Calculated properties

Crystal	System	Functional	Remark	Formation energy at the electrode's Fermi level (against fcc Al and N2 molecules) [eV]
aluminum on nitrogen's site in a stack of monoclinic HfO2(010) sandwiched between TiN(001) electrodes with 3.7 more oxygen atoms per nm²	2.4 Å from the electrode's outer plane at interface 1, at a site bonded to 5 Ti, 9.4×10¹³ per cm²	HSE06	one site in one model; the defect moves or rebonds away from this site; includes a wider rearrangement of the stack; a hybrid's energy for a metal is a doubtful reference; not checked against measurements	2.15